DFT results

With HSE06-D3(BJ)//r2SCAN+rVV10 with a ωB97M-V cluster correction, we obtain for the etch step (*O)Si(OH)3 + H2O(g) + H2O(g) → *OH + H2O(g) + Si(OH)4(g) (H2O breaking the last Si-O back bond, with a second H2O as the proton's relay; once the site has reacted with 2 H2O) on amorphous SiO₂ with a surface concentration of 1.4 free –OH sites/nm² (initial coordination shell of the reacting Si: 4 O at 1.62, 1.63, 1.63 and 1.64 Å, scissile bond 1.64 Å, supercell area 1.45 nm²) (remark: not checked against measurements; one patch of a glass that a learned potential made; one site of one small amorphous model; the surface is metastable, as it has a lower form) a total binding energy of the two coadsorbed reactants relative to the free molecules and surface (negative if bound) of -2.23 eV, a ΣE(isolated products) − ΣE(isolated reactants) of 0.92 eV, a ΔE_rxn from isolated reactants to adsorbed products (before desorption) of -0.70 eV and an energy change on desorption of both gaseous product molecules of 1.63 eV.